Calculated properties

Ce₂NiSe₄ in P2₁/m, No. 11 by r²SCAN -> theoretical band gap Eg 0.0 eV
Sc₄Pd₃Au in R3̄m, No. 166 by r²SCAN -> unscreened Drude plasma energy 5.72 eV, unscreened plasma energy (minimum over polarisation directions) 5.55 eV, lowest plasmon frequency 11.08 eV, LSPR quality factor −ε′/ε″ (λ = 633 nm) 0.98, absorptance averaged over the solar spectrum in the opaque limit 37 %, luminous transmittance T_lum for a 10 nm thin film 62 %